Simulation summary

Within PBEsol on HSE06 geometries, the oxygen-lanthanum pair (O_i–La_Al) in alpha-Al2O3 (charge -1, spin 1/2, about C1 symmetry, nucleus: O with 2 Al at 1.85 Å, 1 O at 1.87 Å and 1 La at 2.44 Å, part of the defect and with the most spin) (remark: this charge is never the stable one) is found to have an isotropic ¹⁷O HFCC of -48.8 MHz, a ¹⁷O dipolar hyperfine coupling T (A∥ = a_iso + 2T) of -80.5 MHz, a ¹⁷O quadrupole coupling constant of -5.61 MHz and a local spin population from Voronoi analysis of 0.464 electrons.
The nitrogen-magnesium pair (NO–MgHf) in monoclinic HfO2 (charge 0, spin 1/2, on the O site with 3 Hf at a mean 2.08 Å, about C1 symmetry, nucleus: O with 3 Hf at 2.14 to 2.18 Å and 1 Mg at 2.29 Å, 2.67 Å from the atom with the most spin) was studied in PBEsol on HSE06 geometries, where its isotropic ¹⁷O HFCC equals -6.74 MHz, its ¹⁷O dipolar hyperfine coupling T (A∥ = a_iso + 2T) equals -3.67 MHz and its local spin population from Voronoi analysis equals 0.023 electrons.
Within DD-PBE0 on HSE06 geometries, the magnesium-fluorine pair (MgZr–FO) in baddeleyite (ZrO2) (charge 0, spin 1/2, on the O site with 3 Zr at a mean 2.09 Å, about C1 symmetry, nucleus: O with 2 Zr at 2.01 to 2.02 Å and 1 Mg at 2.15 Å, 2.73 Å from the atom with the most spin) (remark: this charge is never the stable one) is found to have an isotropic ¹⁷O HFCC of -5.50 MHz, a ¹⁷O dipolar hyperfine coupling T (A∥ = a_iso + 2T) of -6.35 MHz, a ¹⁷O quadrupole coupling constant of 1.00 MHz and a local spin population from Voronoi analysis of 0.035 electrons.
S on O's site in HfZrO4 (Pc) (polar orthorhombic phase, Hf and Zr in alternate (001) planes, charge +1, spin 1/2, on the O site with 2 Hf and 1 Zr at a mean 2.11 Å, about C1 symmetry, nucleus: O with 2 Zr at 2.14 to 2.28 Å and 2 Hf at 2.15 to 2.30 Å, 2.75 Å from the atom with the most spin) was studied in DD-PBE0 on HSE06 geometries (remark: this charge is never the stable one), where its isotropic ¹⁷O HFCC equals -16.0 MHz, its ¹⁷O dipolar hyperfine coupling T (A∥ = a_iso + 2T) equals -9.26 MHz, its ¹⁷O quadrupole coupling constant equals 1.05 MHz and its local spin population from Voronoi analysis equals 0.057 electrons.